First-principles data

According to r²SCAN+U, Sr₃CoNb₂O₉ (C2/m) has a splitting between the top valence band and the next same-spin band of 0.01 eV.
At the r²SCAN+rVV10 level, MnScInTe3 (Cmcm) shows a splitting between the top valence band and the next same-spin band of 0.19 eV.
At the r²SCAN+rVV10 level, Na₂PaSb₂Se₆ (C2/m) shows a splitting between the top valence band and the next same-spin band of 1.00 eV and an energy spacing ΔE between the α- and β-spin valence-band tops of 1.00 eV.
At the r²SCAN+rVV10 level, C₁₄H₁₄MnN₁₀ (P2₁/c) shows a splitting between the top valence band and the next same-spin band of 0.00 eV.
According to r²SCAN+U, Mg₆MnVO₈ (P4/mmm) has a splitting between the top valence band and the next same-spin band of 0.14 eV.
At the r²SCAN+U+rVV10 level, ordered TiI₁.₅Cl₁.₅ (Pm) shows a splitting between the top valence band and the next same-spin band of 0.00 eV.
At the r²SCAN+U level, LiCdCoF6 (C2/c) shows a splitting between the top valence band and the next same-spin band of 0.08 eV.
According to r²SCAN+U, Na3NiPd3O8 (C2/m) has a splitting between the top valence band and the next same-spin band of 0.05 eV.
At the r2SCAN level, LaCuTa₂O₇Br (P4/mmm) shows a splitting between the top valence band and the next same-spin band of 0.88 eV.
According to r2SCAN, Na₂Ni₂ZrS₄ (P1̄) has a splitting between the top valence band and the next same-spin band of 0.22 eV.
According to r²SCAN+U+rVV10, NaTlFeBr₅ (C2/c) has a splitting between the top valence band and the next same-spin band of 0.00 eV.
According to r²SCAN+U, Li₂MnV(PO₄)₂F₂ (P1̄) has a splitting between the top valence band and the next same-spin band of 0.28 eV.
According to r2SCAN, Rb₂K₂PdO₄ (C2/m) has a splitting between the top valence band and the next same-spin band of 0.25 eV.
At the r²SCAN+U level, FeSe₄O₁₀ (Pnc2) shows a splitting between the top valence band and the next same-spin band of 0.00 eV.
According to r²SCAN+U, BaV₂MoO₈ (C2/m) has a splitting between the top valence band and the next same-spin band of 0.05 eV.
According to r2SCAN, Na₃OsO₅ (P3₁21) has a splitting between the top valence band and the next same-spin band of 0.00 eV.